Calculated properties

| compound | case | theory | remark | result |
|---|---|---|---|---|
| thermal ALD of NiAl on its own Al-terminated (100) facet with Ni(iPr2DAD)2 in the first half-cycle and Al(CH₃)₃ in the second | doses: 10 Pa for 2 s then 100 Pa for 10 s, with 5 s purges, iPr-dad: 1,4-diisopropyl-1,4-diazabutadiene | a mean-field microkinetic model on RPBE//rev-vdW-DF2 (worse than guessing on published processes) | this model missed its lab check; the model has no sink for the precursor's carbon, so any that stays limits growth; no growth of NiAl; that may be false, as this functional puts deposition too far uphill | net number of Al atoms deposited per unit area per cycle at 100 °C 0.00 atoms/nm²; net number of Ni atoms deposited per unit area per cycle at 100 °C 0.00 atoms/nm² |
| thermal ALD of CuAl2 on Al/Cu-terminated θ-CuAl2(101) from Cu(hfac)(cod), then Al(C2H5)3 | doses: 10 Pa for 2 s then 100 Pa for 10 s, with 5 s purges, cod: 1,5-cyclooctadiene, hfac: hexafluoroacetylacetonate | a mean-field microkinetic model on rev-vdW-DF2 (worse than guessing on published processes) | this model missed its lab check; the precursor already loosens a ligand as it lands; the model has no sink for the precursor's carbon, so any that stays limits growth; saturation is unsure, as dense layers rebuild the surface; no growth of CuAl2, with solid AlF3 favoured; that may be false, as this functional puts deposition too far uphill | net number of Al atoms deposited per unit area per cycle at 100 °C 0.00 atoms/nm²; net number of Cu atoms deposited per unit area per cycle at 100 °C 0.00 atoms/nm² |
| thermal ALD of ZrAl3 on Al-terminated D023-ZrAl3(110) from Zr(CH3O)(MeCp)2(CH3), then AlCl3, then H2 | doses: 10 Pa for 2 s then 100 Pa for 10 s then 100 Pa for 10 s, with 5 s purges | a mean-field microkinetic model on optB88-vdW//rev-vdW-DF2 (worse than guessing on published processes) | this model missed its lab check; the model has no sink for the precursor's carbon, so any that stays limits growth; etching, with solid ZrC favoured; that may be false, as this functional puts deposition too far uphill; the amount may depend on the film's assumed reach | net number of Al atoms deposited per unit area per cycle at 300 °C -3.5 atoms/nm²; net number of Zr atoms deposited per unit area per cycle at 300 °C -1.2 atoms/nm²; net number of Al atoms deposited per unit area per cycle at 400 °C -11 atoms/nm²; net number of Zr atoms deposited per unit area per cycle at 400 °C -3.8 atoms/nm² |
| three-step thermal ALD of RuAl with RuO₄, AlCl₃ and H₂ pulses, in that order, on Al-terminated RuAl(100) | doses: 10 Pa for 2 s then 100 Pa for 10 s then 100 Pa for 10 s, with 5 s purges | a mean-field microkinetic model on r²SCAN+rVV10//rev-vdW-DF2 (worse than guessing on published processes) | this model missed its lab check; saturation is unsure, as dense layers rebuild the surface; no growth of RuAl, with solid Al2O3 favoured; that may be false, as this functional puts deposition too far uphill | net number of Al atoms deposited per unit area per cycle at 100 °C 0.00 atoms/nm²; net number of Ru atoms deposited per unit area per cycle at 100 °C 0.00 atoms/nm² |